Calculated properties

transition-state theory on HSE06-D3(BJ)//r2SCAN+rVV10 with a CCSD(T) cluster correction gives the reaction O-SiH(NMe2)2* + H2O → O-Si(NMe2)2(OH)* + H2 (co-reactant's ligand exchange; following O-H* + SiH(NMe2)3 → O-SiH(NMe2)2* + HNMe2; the grafted Si is bonded to one O of the surface) on OH-terminated α-cristobalite SiO₂(101) with 4.9 OH nm⁻² as single silanols (1.63 nm² cell) (remark: r2SCAN+rVV10 missed its lab check on barriers; a higher saddle may lie on the way) a log10(k/s⁻¹) from the adsorbed state at 300 °C of -4.6 and a log10(k/s⁻¹) from the adsorbed state at 400 °C of -2.2.